Simulation summary

Al$_3$GaN$_4$ (P3m1), neutral nitrogen self-interstitial (N$_{\mathrm{i}}$), under +3% of biaxial strain in the (0001) plane, 32-atom cell, from the pure elements by DFT (PBEsol) -> E$_{form}$ 4.10 eV
Pb2SnTiO6 (P4mm), neutral Pb-on-Sn antisite, 40-atom cell, from the pure elements by DFT-LDA (remark: doubtful: it includes the strain energy of another functional's geometry) -> E$_{form}$ 2.26 eV
lithium cuprate (Immm), neutral lithium self-interstitial (Li$_{\mathrm{i}}$), 25-atom cell, from the pure elements by r2SCAN+D4 (remark: doubtful: it includes the strain energy of another functional's geometry) -> E$_{form}$ -0.15 eV
ZnMg (P6$_3$/mmc), neutral zinc antisite on the magnesium site (Zn$_{\mathrm{Mg}}$) (6-fold site), 36-atom cell, Zn-rich by DFT (PBEsol) -> E$_{form}$ -0.49 eV
Ti$_3$Hf$_3$N$_4$O$_6$ (Amm2), neutral hafnium antisite on the titanium site (Hf$_{\mathrm{Ti}}$) (next to 3 N and 3 O), 48-atom cell, from the pure elements by DFT (r2SCAN) (remark: doubtful) -> E$_{form}$ -1.08 eV
Au$_2$Mn (I4/mmm), neutral gold vacancy defect (Vac$_{\mathrm{Au}}$), 27-atom cell, Mn-rich by DFT (r2SCAN) (remark: doubtful: it includes the strain energy of another functional's geometry) -> E$_{form}$ 0.66 eV
Ba$_2$SbI (P3m1), neutral iodine vacancy defect (Vac$_{\mathrm{I}}$), 36-atom cell, from the pure elements by MACE-MPA-0 (machine-learned potential) -> E$_{form}$ 3.32 eV
orthorhombic SiSe2 (Ibam), neutral Si vacancy, under +1.5% of biaxial strain in the (100) plane, 36-atom cell, Se-rich by rev-vdW-DF2 -> E$_{form}$ 2.26 eV
BiNb$_6$Sb (Pm$\bar{3}$), neutral niobium antisite on the antimony site (Nb$_{\mathrm{Sb}}$), 32-atom cell, from the pure elements by DFT (r2SCAN) -> E$_{form}$ 1.48 eV
HfWSTe$_3$, neutral sulfur vacancy defect (Vac$_{\mathrm{S}}$) in a sheet, 36-atom cell, from the pure elements by DFT (PBEsol) -> E$_{form}$ 3.13 eV
HgPbSTe (R3m), neutral lead antisite on the mercury site (Pb$_{\mathrm{Hg}}$), 32-atom cell, from the pure elements by PET-MAD-S 1.6 (machine-learned potential) -> E$_{form}$ -0.20 eV
Zn$_5$MgO$_6$ (R3), neutral zinc vacancy defect (Vac$_{\mathrm{Zn}}$) (site 1 of 3), 24-atom cell, from the pure elements by MACE-MPA-0 (machine-learned potential) -> E$_{form}$ 4.87 eV